Simulation summary

* SbSeBr (Pnma), (103) surface: r2SCAN+D4 surface energy σ 0.2 J/m2
* MgPd2Sn (I4/mmm): r2SCAN meta-GGA net magnetization 0.0 μ_B/atom
* NiAs-type PtSn (P63/mmc), (10-10) surface, sites: 2: RPA, on RPBE's structures E_ads(H) from the RPA -0.09 eV, CO adsorption energy (RPA) -0.07 eV, RPA relative adsorption energy Ead(H) − Ead(CO) -0.03 eV
* AgIn8Al7O24 (P-6m2): HSEsol calculated Eg^SOC 2.11 eV, volumetric mass density 6.13 g/cm^3, energy relative to competing phases 72 meV/atom
* cesium iridium oxide CsIr2O4 (P21/m, no. 11): r2SCAN meta-GGA ΔEf -1.0 eV per atom
* tantalum niobium oxide TaNb38O40 (P1, no. 1), (1-10) surface plane: r2SCAN meta-GGA surface energy σ 2.2 J/m2
* KB5C (001) surface (P4mm, no. 99): r2SCAN meta-GGA (remark: may be polar) surface energy σ 2.3 J/m2
* W-Mn-Ir compound WMnIr2 (P4/mmm, no. 123): r2SCAN meta-GGA net magnetization 0.0 μ_B/atom
* ScPd5Au4 (Cmmm): r2SCAN meta-GGA ΔEf -0.4 eV per atom
* TaCu2LaBa2O9 (102) surface (P4/mmm, no. 123): r2SCAN meta-GGA surface energy σ 1.1 J/m2
* barium antimonide Ba4Sb3 (I-43d, no. 220): r2SCAN+rVV10 mean formation energy of a set of vacancies 0.17 eV
* Zr9O2N4 (P-3c1, no. 165): r2SCAN meta-GGA net magnetization 0.0 μ_B/atom
* MoTi8C6Sb2 (Cm, no. 8): r2SCAN meta-GGA volumetric mass density 5.75 g/cm^3, energy relative to competing phases 22 meV/atom, atomization energy per atom 6.33 eV per atom, DOS(EF) 0.43 per eV per atom
* copper beryllium aluminum sulfide CuBe2AlS4 (Pc, no. 7): r2SCAN meta-GGA V/N 16 Å³ per atom
* Ba2As7I (P213): r2SCAN meta-GGA B0 25 GPa
* thallium copper ruthenium bromide Tl23Cu8RuBr48 (P-1, no. 2): r2SCAN+U+rVV10 (remark: the magnetic order is undecided) net magnetization 0.0 μ_B/atom